| Crystal | Space group | Case | Method | Remark | Result |
|---|---|---|---|---|---|
| LiSn2Cl5 | #1 | under biaxial strain of +1% in the (001) plane | DFT-LDA | - | calculated energy band gap 2.37 eV |
| NiAg2In3 | #156 | - | DFT (PBEsol) | - | ΔHf 0.12 eV/atom |
| CuTa2W5 | #6 | constrained to the TiTa2W5 lattice | r2SCAN+SOC | - | density of electronic states g(E) within roughly 0.2 eV on either side of the Fermi level 0.564 states/eV per atom |
| CsAgBr2Cl | #139 | - | MACE-MPA-0 (machine-learned potential) | - | lowest optical-branch frequency at the BZ center (negative for an imaginary mode) 22.67 cm⁻¹ |
| BaLiSeF | #129 | - | SevenNet-0 (machine-learned potential) | - | ΔHf -2.45 eV/atom |
| In4GaAlP6 | #8 | - | DFT (r2SCAN) | - | electron effective mass m* 0.12 m₀ |
| TiRhCoCd | F-43m | - | RPA@PBEsol | doubtful: it includes the strain energy of another functional's geometry | ΔHf -0.30 eV/atom |
| Ti2Cu3 | #139 | - | HISS | doubtful: the k-mesh, or the interpolation on it, may be too coarse | maximum local spin moment 0.796 Bohr magnetons |
| SrCaP4O8 | Cm | - | MACE-MPA-0+D3(BJ) (machine-learned potential) | - | cell volume per atom 16.1 Å³/atom |
| AgSeO3 | P21/m | - | DFT (PBEsol) | - | mass density 6.430 g cm⁻³; mean nearest-neighbor separation 1.891 Å; lattice constant a 5.199 Å; b lattice parameter 7.061 Å; cell length c 6.746 Å; lattice parameter β (conventional cell) 101.6 ° |
| Fr3RbBrCl3 | #38 | constrained to the Fr3KBrCl3 lattice | DFT (r2SCAN) | - | strong-absorption onset (α = 10 μm⁻¹) 5.816 eV; reflectivity at 589 nm 6.060 %; refractive index at 589 nm 1.653; optical constant k at λ = 589 nm 0.000; refractive index at 193 nm 1.998; optical constant k at λ = 193 nm 0.268 |
| L10 VRh | - | under 6 GPa pressure | SCAN | - | calculated energy band gap 0.00 eV |
| InGaAs2 | R-3m | +1.5% biaxial strain in the (11-20) plane | DFT (r2SCAN) | - | cell length c 19.38 Å; mass density 6.533 g cm⁻³; mean nearest-neighbor separation 2.707 Å; minimum distance from As to its nearest neighbors 2.660 Å; d_max from As to its first coordination shell 2.858 Å; strain perpendicular to the (11-20) plane -1.364 % |
| PbGeGa2F10 | #5 | - | DFT (PBEsol) | doubtful | reciprocal of the direction-averaged inverse hole effective mass 5.221 m₀ |
| Si9C7 | #156 | under 4 GPa pressure | r2SCAN+rVV10 | - | cell volume per atom 10.8 Å³/atom |
| Ag4Pb | #166 | - | hybrid DFT (HSE06) | - | calculated energy band gap 0.00 eV |
| InAl2BN4 | #10 | - | DFT (PBEsol) | - | ΔHf -0.25 eV/atom |
| U2Ir2In | #127 | - | DFT (PBEsol) | - | magnetic moment 0.18 Bohr magnetons per atom |
| InGa6N4As3 | #160 | under biaxial strain of -1% in the (0001) plane | hybrid DFT (HSE06) | - | cell volume per atom 16.3 Å³/atom |
| La4CuIn3 | P4/mmm | - | PET-OMat-S (machine-learned potential) | without LO-TO splitting | ω_max(Γ) 110 cm⁻¹ |
| NbV3Mo2Si2 | #25 | +1.5% axial strain along [010] at fixed cross-section | DFT (r2SCAN) | - | mean nearest-neighbor separation 2.477 Å; minimum distance from Mo to its nearest neighbors 2.469 Å; d_max from Mo to its first coordination shell 2.956 Å |
| NiCO5 | P1 | spins parallel | rVV10 | - | maximum local spin moment 1.151 Bohr magnetons |
| ordered AlAs0.8Sb0.2 | #44 | under biaxial strain of +1.2% in the (001) plane | DFT-LDA | - | calculated energy band gap 0.82 eV |
| Ti6Al2O | #164 | under 6 GPa pressure | WC | - | calculated energy band gap 0.00 eV |